Calculated properties

| Compound | Symmetry | Case | Method | Result |
|---|---|---|---|---|
| SnTaS4 | C2/m | - | rev-vdW-DF2 | near-Fermi-level density of states (DOS, window half-width ≈ 0.4 eV) 0.317 states/eV per atom |
| TlCsCl2 | R3m | cadmium-on-thallium substitution, 14.3% Cd-doped | hybrid DFT (HSE06) | theoretical width of the largest electronic gap close to E_F 2.265 eV; theoretical occupied-unoccupied gap 1.402 eV; total magnetic moment per cell 1 Bohr magnetons; maximum local spin moment 0.413 Bohr magnetons |
| Hf3Se | Cmcm | (010) surface, 10.2 Å thick film | PET-OMat-S (machine-learned potential) | specific surface energy 1.67 J/m² |
| W3V2Ta | P4/mmm | neutral interstitial carbon, 24-atom simulation cell, with respect to the elemental phases | DFT-PBEsol | defect formation energy -0.28 eV |